## N_O-H complex near the a-Al$_2$O$_3$/a-InGaZnO$_4$ interface, 6.6 angstroms inside the InGaZnO$_4$ (amorphous) from interface 2
r²SCAN results
remark: one site in one model; includes a wider rearrangement of the stack; its depth differs with its charge; not checked against measurements
binding energy with respect to atomic H (positive = exothermic binding), q = +1 → +1: 4.12 eV

## corundum (Al$_2$O$_3$), Si$_{\mathrm{Al}}$-Si$_{\mathrm{Al}}$ associate, charge -1, spin 1/2, about C3 symmetry, nucleus: Si with 3 O at 1.63 Å and 1 Si at 2.15 Å, part of the defect, 2.15 Å from the atom with the most spin
PBEsol on HSE06 geometries results
remark: this charge is never the stable one; the isotropic part lacks core polarization
isotropic hyperfine interaction with the ²⁹Si nucleus: -13.1 MHz
²⁹Si dipolar hyperfine coupling T (A∥ = a$_{iso}$ + 2T): -1.55 MHz

## CHCCHCCHC* dissociation into CHCCHCCH* and C* on Rh(100)
optB88-vdW//rev-vdW-DF2 results
remark: the same calculation in rev-vdW-DF2 missed its lab check; the barrier may be too low, as DFT didn't follow the whole path
E$_{TS}$ − E$_{IS}$, with the adsorbed reactant as initial state: 1.03 eV

## O at an interstitial site in amorphous In-Ga-Zn oxide (In:Ga:Zn = 3:2:1 at. ratio), per-site values, averaged
HSE06 results
remark: a learned potential made the glass; not checked against measurements; it may sooner change its charge at most sites; a lower hop is often missed
lowest single-hop barrier (charge 0, the O-O bond passes to another pair of O): 1.45 eV

## gas-phase reaction AlH2Me → AlHMe + H
a collision-limit estimate on ωB97M-V//PBE0-D3(BJ) results
remark: not checked against measurements
upper-limit estimate of log10(k$_∞$ / s⁻¹) at T = 200 °C: -23.3
upper-limit estimate of log10(k$_∞$ / s⁻¹) at T = 300 °C: -16.3
upper-limit estimate of log10(k$_∞$ / s⁻¹) at T = 400 °C: -11.4

## bare monoclinic HfO2(-111), C atom (bonded to 2 H and 2 C; one of 2 alike) of intact adsorbed BuSH, coverage 0.76 per nm²
PBEsol ΔSCF on r²SCAN+rVV10 geometries results
remark: its lab check passed, but had no case like this
C 1s binding energy (referenced to the vacuum level of the adsorbate-free surface, calibrated to one measured line): 289.95 eV

## the reaction SiClN(C(CH3)(NCH3))(CH3)* → SiN(C(CH3)(NCH3))(CH3)* + Cl* on Ni/Si-terminated NiSi(010) (axes b < a < c)
harmonic transition-state theory on optB88-vdW//rev-vdW-DF2 results
remark: the same calculation in rev-vdW-DF2 missed its lab check on barriers
log10 of the forward rate constant in s⁻¹ at 200 °C: 8.7
log10 of the forward rate constant in s⁻¹ at 300 °C: 9.6
log10 of the forward rate constant in s⁻¹ at 400 °C: 10.2
log10(k$_{rev}$/s⁻¹) at 300 °C, per site at unit coverages: 8.8

## clean (001) facet of m-WO$_3$, etch step *W + *OH + HF(g) → *W-F + H2O(g) (HF turning OH into H2O; once the site has reacted with 1 HF), 1.08 nm^2 surface supercell
RPBE//r²SCAN+rVV10 results
remark: not checked against measurements; a better way to the gas may need less; the barrier may be largely the molecule's release from another site
highest overall barrier between any state and a later state, with the desorption step counted: 1.50 eV

## α-Ge, As$_{\mathrm{Ge}}$-H$_{\mathrm{i}}$ associate, at the measured lattice, charge 0, C3v symmetry, local vibrational mode: the highest of 2, mainly a stretch of Ge-H
r²SCAN results
remark: the cell may be too small
change in harmonic wavenumber upon deuteration at the defect's H site: -511.9 cm^-1
harmonic H/D frequency ratio with the defect's H replaced by D: 1.407

## a-Ta$_{54}$Ti$_{36}$N$_{10}$, quenched from the melt
r²SCAN on PBEsol geometries results
remark: a learned potential made the glass
approximate relative weight of Ta states in the projected DOS at E$_F$: 57 %
approximate relative weight of Ti states in the projected DOS at E$_F$: 42 %
approximate relative weight of N states in the projected DOS at E$_F$: 0.0 %

## vacancy-compensated Ba-doped HfO$_2$ (monoclinic, P21/c) with 6.25% Ba on cation sites and 3.12% vacancies on O sites, Hf$_{30}$Ba$_2$O$_{62}$ SQS supercell, one configuration, matched to the polar phase's (111) plane at 0% biaxial strain, own lowest-energy orientation
r²SCAN results
remark: not checked against measurements; the monoclinic phase is strongly distorted
ε$_r$^S (static, mean): 24.1
ε$_{zz}$(0) at fixed strain, z along the film normal, long axis ≈55° and twofold axis ≈55° from z, z within its acute angle: 20.0
mean electronic dielectric constant: 4.47
smallest principal component of the clamped static dielectric tensor: 16.3
intermediate principal component of the static permittivity tensor (clamped): 21.7
largest eigenvalue of the static dielectric tensor at fixed strain: 34.3

## the reaction HCOOH* + F* → HCOO* + HF* on Pt(111)
RPBE//rev-vdW-DF2 results
remark: not checked against measurements
energy change of the surface reaction, each species adsorbed on its own: -0.62 eV

## bare Co(0001), ordered monolayer of the alcohol C18H38O (R-OH → RO* + ½ H2, R = octadecyl), 5.44 molecules per nm², 2 per cell
optB88-vdW on rev-vdW-DF2 geometries results
remark: not checked against measurements
SAM formation energy per molecule vs the unfunctionalized surface and gas-phase precursor (negative if exothermic): -2.77 eV

## amorphous Ga$_2$O$_3$, O atom (of a hydroxyl; neighbours Ga at 1.99 Å (which has 5 O), Ga at 2.04 Å (5 O), Ga at 2.04 Å (5 O); H at 1.011 Å; 1.01 Å from the defect) at interstitial H (charge -1; as a hydroxyl; nearest metals Ga at 2.4 Å, Ga at 2.5 Å, Ga at 2.6 Å, Ga at 2.6 Å and Ga at 2.9 Å)
HSE06 on r²SCAN geometries results
remark: such values missed their lab check; a learned potential made the glass; metals trap two of the electrons; includes a lasting rearrangement of the glass
¹⁷O NMR quadrupolar coupling parameter C_Q: -3.87 MHz
electric field gradient asymmetry parameter: 0.63

## GaAs (F$\bar{4}$3m, No. 216), Ge substituting for As at the As-core Lomer edge dislocation, Burgers vector 1/2⟨110⟩, line along ⟨110⟩, glide plane (001), core structure: 5/7 ring, one defect per 16.0 Å of line
r²SCAN results
remark: the crystal between the cell's cores is strongly sheared
nearest-neighbor distance of Ge in bulk, q = -1: 2.40 Å
Lowdin charge of Ge, bulk defect in charge state -1: -0.16 e

## bare NiO(100), etch step SOCl2(g) → Cl (on 1 Ni) + SOCl (on 2 Ni and 1 O), with the surface's Ni-O parted (SOCl2 breaking its S-Cl bond), 1.38 nm² cell
r²SCAN+rVV10 results
remark: no Hubbard U; the saddle covers only a later part of the step; the saddle may be that of another motion
zero-point energy correction to the transition-state energy, relative to the separated reactants: 0.02 eV

## (101) surface of α-cristobalite SiO$_2$ with a single-silanol density of 4.9 nm⁻², etch step (*O)2SiCl2 + Cl2(g) → (*O)SiCl3 + *OCl (Cl2 breaking the Si-O back bond; once the site has reacted with 1 HCl), supercell cross-section 1.63 nm²
rev-vdW-DF2//r²SCAN+rVV10 results
remark: not checked against measurements
initial-state adsorption energy E$_{ad}$ (negative for binding): -0.36 eV
energy of the product state with respect to the non-interacting reactants: 1.18 eV

## wurtzite GaN doped with 33.3% Gd on the cation sites, (0001) film, 0% biaxial strain, Ga$_{32}$Gd$_{16}$N$_{48}$ SQS cell, homogeneous polarization switching via the h-BN-like structure
PBEsol results
remark: not checked against measurements
barrier height for polarization switching: 330.4 meV per formula unit
end-point energy difference of the switching path (final minus initial) at fixed dopant arrangement: 0.9 meV per formula unit

## reaction in which peracetic acid oxidizes the Ge–Si bond of the SiGe model cluster GeH(SiH$_3$)$_2$–SiH$_3$ in water, etchant conc. 1 M, single-step oxidation, 3 added explicit H₂O
ωB97M-V/SMD//B3LYP-D4 results
remark: this method missed its lab check
electronic energy of the transition state relative to the separated reactants (Ge-O forms, Si-O forms, Ge-Si breaks, O-O breaks and 4 H transfers): 56.0 kJ/mol

## water attack on the Ge-H bond of the GeH$_2$(GeH$_3$)-H cluster (model for Ge), aided by NH$_3$, in aqueous solution, direct mechanism with no adduct intermediate, 3 additional explicit waters, etchant concentration 1 mol/L
ωB97M-V/SMD//B3LYP-D4 results
remark: this method missed its lab check; ωB97M-V's barriers for Ge and SiGe are far above those from measured etch rates
ΔG‡ at 25 °C (maximum rise in G from the reactants or any prior minimum): 149.9 kJ mol⁻¹
log10 of the reaction rate per bond in 1/s from the Eyring equation at 25 °C with 1 M etchant: -13.5
decimal logarithm of the second-order Eyring rate coefficient per bond in dm³ mol⁻¹ s⁻¹ at 25 °C and infinite dilution: -13.5

## reaction Ru(PhEt)(chd)* → Ru(chd)* + PhEt* on Ru(10-15) precovered with 5.9 O per nm², 1.69 nm² cell, PhEt: ethylbenzene, chd: 1,3-cyclohexadiene
rev-vdW-DF2 results
remark: this method missed its lab check on clean surfaces' barriers; a bond is so stretched that an adsorbate may be little more than its pieces; the layer rearranges into a higher form than its reference, and a lower one may exist; the search may have missed a lower arrangement of the layer; the top lies below the separated reactants or products
E$_{TS}$ − E$_{IS}$, with the adsorbed reactant as initial state: -0.02 eV

## cubic SrTiO$_3$, vanadium dopant on a Ti site
r²SCAN with HSE06 band edges results
remark: such peaks were too low in GaN; this method missed its lab check on levels
peak photon energy emitted if hole capture by the 0 charge state is radiative: 1.43 eV

## CdSe:Ga (wurtzite, P6₃mc) with Ga replacing 2.78% of the Cd atoms (4.9×10²⁰ cm⁻³), ordered doping with neutral centers, lattice parameters constrained to undoped r2SCAN+rVV10 values, excluding spin-orbit coupling
TASK on r²SCAN geometries results
remark: the same calculation in HSE06 missed its lab check
theoretical band gap change of the undoped host at the same electron concentration in a jellium background: -0.042 eV
shift of the absorption edge to higher energy in the dopant-free host with the same number of extra electrons in jellium: 1.068 eV
electron optical effective mass (undoped host, same electron concentration, jellium background): 0.339 m_e
bare plasma frequency ω$_p$ of the dopant-free host with equally many electrons in jellium: 1.41 eV

## V_O near the HfO$_2$/GaN(0001) interface, 3.3 Å deep in a-HfO$_2$ on Ga-face GaN (0001), interface 1, 4 Hf neighbours, Fermi level at the GaN valence-band maximum, chemical potential from the O$_2$ molecule
r²SCAN results
remark: one site in one model; the defect moves or rebonds away from this site; a lower structure may be missing; not checked against measurements
ΔH$_f$ (q = +2): -0.87 eV